{"compound": "Al-Si-O-N glass (cation ratio Al:Si = 70:30, N/(N+O) = 0.32)", "method": "r²SCAN+rVV10", "remark": "a learned potential made the glass", "mass density [g/cm^3]": 3.08}